Calculated properties

When the reaction BH3(g) → BH2* + H* (dissociative adsorption; BH2 goes to the Ge atom and H to the Si atom) at the two atoms of one dimer (bare Si and bare Ge) on otherwise H-saturated Si(001)(2×1) (cell cross-section 2.36 nm² parallel to the surface) is calculated with HSE06-D3(BJ)//r2SCAN+rVV10 (remark: not checked against measurements), the adsorption energy before reaction (negative if bound) is -1.99 eV.
When the etch step (*Si)SiH(OH)2 + H2O(g) → *SiH + SiH(OH)3(g) (H2O breaking the last Si-Si back bond) on Si(111):H with one H per top Si (simulation cell with a 1.15 nm² cross-section parallel to the surface) is calculated with HSE06-D3(BJ)//r2SCAN+rVV10 (remark: not checked against measurements), the adsorption energy before reaction (negative if bound) is -0.41 eV, the reaction energy (from the separated reactants to the separated products) is -0.66 eV, the reaction energy (from the separated reactants to the adsorbed products, before desorption) is -0.95 eV and the desorption energy of the gaseous product is 0.29 eV.
When the reaction SiH2Cl2(g) + Cl* → H* + SiHCl3(g) (exchange with a surface group; the two bonds swap partners) at a surface Ge atom on chlorine-passivated germanium (111) surface (cell cross-section 1.25 nm² parallel to the surface) is calculated with rev-vdW-DF2//r2SCAN+rVV10 (remark: not checked against measurements), the adsorption energy before reaction (negative if bound) is -0.22 eV, the reaction energy (from the separated reactants to the separated products) is -0.27 eV, the reaction energy (from the separated reactants to the adsorbed products, before desorption) is -0.54 eV and the desorption energy of the gaseous product is 0.27 eV.
We ran r2SCAN+rVV10 on the etch step (*C)SiH3 + H(g) → *C• + SiH4(g) (H• breaking the last Si-C back bond, from the Si side; once the site has reacted with 2 H2) on H/4H-SiC(0001) at a coverage of one H on every surface Si site (computational cell spanning 0.98 nm² in the surface plane) (remark: not checked against measurements; on the hexagonally stacked one of this polytype's two terraces) and found that its adsorption energy before reaction (negative if bound) is -0.07 eV.